First-principles data

Compound & Symmetry & Method & Mean atomic volume [Å^3/atom] \\
\hline
copper barium tin sulfide & P3₁21 & r2SCANh & 23 \\